DFT results

At the PBE+D3(BJ) level, trigonal S4TaW (space group P-3m1, no. 164) shows an average DOS within approximately ±0.4 eV of the Fermi level of 0.316 states/eV per atom.